Computed values

Compound; Space group; System; Method; Result
Ti6Al2N; Fm-3m; -; PBEsol+DMFT; "largest paramagnetic-state d-shell local moment at long times 0.234 μ_B; maximum short-time (τ = 0) d-shell moment 1.638 μ_B; QP mass enhancement 1.296"
Fe2Co3Ge; P-3m1; -2% uniaxial deformation along [0001]; PBEsol+DMFT; "largest paramagnetic-state d-shell local moment at long times 2.558 μ_B; maximum short-time (τ = 0) d-shell moment 2.765 μ_B"
L12 CrNi3; -; +2% strain along the [001] axis, no transverse cell relaxation; PBEsol+DMFT; "largest paramagnetic-state d-shell local moment at long times 2.875 μ_B; maximum short-time (τ = 0) d-shell moment 3.321 μ_B"
Cd2WMoN4; P-6m2; -; PBEsol+DMFT; "largest paramagnetic-state d-shell local moment at long times 0.000 μ_B; maximum short-time (τ = 0) d-shell moment 1.667 μ_B; QP mass enhancement 1.024"